Computed values

Formula & Space group & Case & Theory & Remark & Result \\
\hline
MgPb2SnSe4 & Cmmm & - & PET-OMat-S (machine-learned potential) & - & volume 28 Å³ per atom \\
ordered Sn0.5Ge0.5O2 & I4_1md & (100) surface plane, film thickness 9.8 Å & hybrid DFT (HSE06) & - & ionization potential (IP) 8.3 eV \\
calcium peroxide & - & slab cut parallel to the (001) plane, about 14 Å thick, with strontium in place of the outermost calcium & HISS & - & theoretical band gap 4.0 eV \\
MoBiF6 & R-3 & substitutional Pb impurity at the Bi site, 1-in-4 replacement & DFT-PBEsol & - & net spin magnetic moment per cell 11 Bohr magnetons; largest atomic spin magnetic moment 1.892 Bohr magnetons \\
MgV2O4 & I4_1/amd & substitutional Pd impurity at the vanadium site, 1-in-8 replacement & DFT (r2SCAN) & doubtful: the cells may differ in a second way, such as a distortion that only some of them made, so their differences needn't come from the stated change & N(E) within ~0.4 eV of E_F 0.371 states/eV per atom \\
VNbO4 & C2/m & - & DFT (r2SCAN) & - & mass per unit volume 4.511 g cm⁻³; mean nearest-neighbour (NN) spacing 1.894 Å; cell parameter a 12.63 Å; b-axis lattice constant 3.821 Å; unit-cell edge length c 6.667 Å; β angle of the conventional unit cell 107.9 ° \\
Hf2AlC MAX phase & P63/mmc & (11-20) surface, 6.5 Å film & HSE12 & doubtful: it includes the strain energy of another functional's geometry & specific surface energy 2.5 J m⁻² \\
Ba2Mg6Ge3 & P31m & substitutional Ga impurity at the Ge site, 1-in-9 replacement & DFT (r2SCAN) & - & N(E) within ~0.4 eV of E_F 0.363 states/eV per atom \\
HfRhPdSn & F-43m & - & HISS & - & N(E) within ~0.4 eV of E_F 0.404 states/eV per atom \\
YScNb2Ge2 & P4mm & neutral Ge vacancy (next to 4 Nb, 1 Sc and 4 Y), 24-atom cell & SCAN & - & N(E) within ~0.4 eV of E_F 0.851 states/eV per atom \\
CaPdRuGe2 & I-4m2 & substitutional In impurity at the Pd site, 1-in-5 replacement & rev-vdW-DF2 & - & N(E) within ~0.4 eV of E_F 0.506 states/eV per atom \\
Ba4In2Te3Se5 & P1 & - & DFT (r2SCAN) & - & mass per unit volume 5.324 g cm⁻³; mean nearest-neighbour (NN) spacing 2.853 Å; cell parameter a 6.553 Å; b-axis lattice constant 8.062 Å; unit-cell edge length c 9.659 Å; average Te nearest-neighbor distance 2.802 Å \\
PdAl & P213 & V substituting for Pd, 6.25% V & PBEsol+DMFT & - & max. long-lived d moment (PM state) 2.915 Bohr magnetons; maximum short-time (τ = 0) d-shell moment 3.207 Bohr magnetons \\
NaSrCuF6 & P312 & neutral Cu interstitial, supercell of 27 atoms & r²SCAN+rVV10 & - & net spin magnetic moment per cell 5 Bohr magnetons; largest atomic spin magnetic moment 1.031 Bohr magnetons \\
BaCa2Mg2In2 & R-3m & (11-20) surface plane, film thickness 10.2 Å & AM05 & - & N(E) within ~0.2 eV of E_F 0.639 states/eV per atom \\
chalcopyrite zinc silicon phosphide & I-42d & substitutional Rh impurity at the Si site, with 25% rhodium & DFT (r2SCAN) & - & cell parameter a 5.367 Å; unit-cell edge length c 10.47 Å; mean dopant-site bond length (CN = 4) 2.257 Å; ΔV_atom/V_atom -0.065 % \\
K2AuAgO4 & Amm2 & (010) surface plane, film thickness 6.4 Å & r²SCAN+D3(BJ)-ATM & doubtful: it includes the strain energy of another functional's geometry & specific surface energy 0.3 J m⁻² \\
Ni3B & Cmcm & (100) surface, 4.1 Å film & DFT (LDA) & doubtful & WF 5.0 eV \\
TiNb2Ga2 & P4/mbm & (100) surface, 13.6 Å film & mBEEF & - & N(E) within ~0.2 eV of E_F 0.930 states/eV per atom \\
FrNaH2 & P4/nmm & (100) surface, 4.5 Å film & DFT-PBEsol & - & theoretical band gap 2.9 eV \\
YNiZnSi2 & I-4m2 & neutral Zn interstitial, 25-atom cell, from the pure elements & PET-OMat-S (machine-learned potential) & - & E_form 3.0 eV \\
Nb2RhCo & P4/mmm & neutral missing Co atom, supercell of 32 atoms & DFT (r2SCAN) & - & mean radial displacement of the defect's first coordination shell (positive outward) 0.004 Å; maximum host-atom displacement 0.123 Å \\
ordered Cd0.2Zn0.8Se0.8Te0.2 & Imm2 & (100) surface plane, film thickness 8.2 Å & DFT (r2SCAN) & - & EA 3.7 eV \\
PbZnO2 & P4mm & two-dimensional structure, 2L & r²SCAN+rVV10 & doubtful & ionization potential (IP) 4.0 eV \\